Simulation summary

Formula & Space group & Method & Formation energy from the elements [eV/atom] \\
\hline
RuO$_{2}$F & Pnna & r²SCAN & -1.24 \\
Cs$_{2}$TeCl$_{4}$F$_{2}$ & I4/mmm & r2SCAN+rVV10 & -1.93 \\